With BEEF-vdW, we obtain for TaPt in Cmcm, #63 (biaxial ε_∥ = -1.5%, (010) plane) a volume of 16.7 Å³ per atom.
With rev-vdW-DF2, we obtain for Ba2Al3Ag in R-3m, #166 a density of states within about 0.2 eV of the Fermi level of 0.555 states/eV per atom.
With PET-OMat-S (machine-learned potential), we obtain for RbSrSb in P4/nmm a formation energy of -0.76 eV per atom.
Calculations on ordered In0.8Ga0.2P0.2As0.8 in Imm2, #44 (-2.4% uniaxial strain parallel to [010]) with r2SCAN+SOC yield a volume of 26.4 Å³ per atom.